Simulation summary

Compound; Symmetry; System; Functional; Formation energy of a neutral vacancy of the least electronegative element, including the random phase approximation correction [eV]
antifluorite Li2O; -; neutral lithium-site vacancy (V_Li); r2SCAN with the RPA's correction; 4.08
CHf3N2; Immm, #71; neutral hafnium-site vacancy (V_Hf); r2SCAN with the RPA's correction; 3.63